Calculated properties

F_O-In_Sn in rutile tin dioxide (space group No. 136) (charge +1, spin 1/2, about Cs symmetry, nucleus: Sn with 6 O at 2.04 to 2.09 Å, 4.79 Å from the atom with the most spin, mean of 2 alike) was studied in r2SCAN on HSE06 geometries (remark: the isotropic part lacks core polarization), where its a_iso(¹¹⁹Sn) equals 28.6 MHz and its A_dip(¹¹⁹Sn) (A∥ = A_iso + 2A_dip) equals -0.47 MHz.